First-principles data

| crystal | space group | case | theory | remark | principal ²⁹Si hyperfine value (smallest in size) [MHz] | principal ²⁹Si hyperfine value (middle in size) [MHz] | principal ²⁹Si hyperfine value (largest in size) [MHz] |
|---|---|---|---|---|---|---|---|
| 4H-SiC | P63mc, No. 186 | silicon-site tantalum (TaSi), 4H polytype, charge 0, spin 1/2, on the quasi-cubic site of Si, about C1 symmetry, nucleus: Si with 4 C at 1.87 to 1.91 Å, 2.99 Å from the atom with the most spin | hybrid DFT (HSE06) | not fully relaxed; rough, as it's sensitive to the k-mesh; the isotropic part lacks core polarization | -29.0 | -29.8 | -32.2 |